Task: estimate the r2SCAN+rVV10 result for tetragonal (P42/nmc) Hf0.5Zr0.5O2 with Mg on 3.12% of the cation sites and compensating vacancies on 1.56% of the O sites (clamped to the polar phase's (111) plane at 0% biaxial strain, in its own lowest orientation, one quasi-random Zr16Hf15MgO63 cell).
Answer: effective coordination number of Mg 4.8, mean bond length of Mg 2.079 Å, effective coordination number of Hf 6.6, mean bond length of Hf 2.134 Å, effective coordination number of Zr 6.7 and mean bond length of Zr 2.153 Å

Q: What does r2SCAN+rVV10 give for Mg-doped m-ZrO2 (P21/c), 6.25 cat% Mg, with 3.12% compensating O vacancies (+2% biaxial strain relative to the polar phase's (001) plane, lowest-energy orientation for this phase, one Zr30Mg2O62 SQS cell)?
A: The effective coordination number of Mg is 5.7, the mean bond length of Mg is 2.115 Å, the effective coordination number of Zr is 6.5, the mean bond length of Zr is 2.135 Å, the effective coordination number of O is 3.4 and the mean bond length of O is 2.136 Å.

Task: estimate the r2SCAN+rVV10 result for magnesium-doped ZrO2 in the polar Pca2_1 phase, Mg on 3.12% of cation sites with compensating V_O on 1.56% of O sites ((111) thin film under +3% biaxial strain, one quasirandom Zr31MgO63 supercell) (remark: the polar phase is strongly distorted).
Answer: effective coordination number of Mg 5.1, mean bond length of Mg 2.115 Å, effective coordination number of Zr 6.4, mean bond length of Zr 2.149 Å, effective coordination number of O 3.3 and mean bond length of O 2.150 Å

Q: What does r2SCAN+rVV10 give for magnesium-doped HfO2 in the polar Pca2_1 phase, Mg on 3.12% of cation sites with compensating V_O on 1.56% of O sites ((001) thin film under -3% biaxial strain, one quasirandom Hf31MgO63 supercell)?
A: The effective coordination number of Mg is 5.6, the mean bond length of Mg is 2.077 Å, the effective coordination number of Hf is 6.7, the mean bond length of Hf is 2.104 Å, the effective coordination number of O is 3.4 and the mean bond length of O is 2.101 Å.

Task: estimate the r2SCAN+rVV10 result for monoclinic (P21/c) Hf0.5Zr0.5O2 with Mg on 6.25% of the cation sites and compensating vacancies on 3.12% of the O sites (stress-free, one quasi-random Hf15Zr15Mg2O62 cell).
Answer: effective coordination number of Mg 5.7, mean bond length of Mg 2.107 Å, effective coordination number of Hf 6.6, mean bond length of Hf 2.120 Å, effective coordination number of Zr 6.5 and mean bond length of Zr 2.133 Å

Task: estimate the r2SCAN+rVV10 result for rocksalt MgO with 2 Mg replaced by Be in a supercell of 16 formula units (one quasi-random cell, (111) film at 0% biaxial strain, space group Cm) (remark: not checked against measurements).
Answer: effective coordination number of Mg 5.9, largest displacement of Mg from its ideal site 0.12 Å and largest displacement of O from its ideal site 0.20 Å

Q: What does r2SCAN+rVV10 give for rocksalt MgO with 4 Mg replaced by Be in a supercell of 16 formula units (disorder represented by one quasirandom cell (P1), (111) film with both in-plane strains at -2%) (remark: not checked against measurements; for one orientation of the dopants)?
A: The effective coordination number of Mg is 5.8, the largest displacement of Mg from its ideal site is 0.17 Å and the largest displacement of O from its ideal site is 0.36 Å.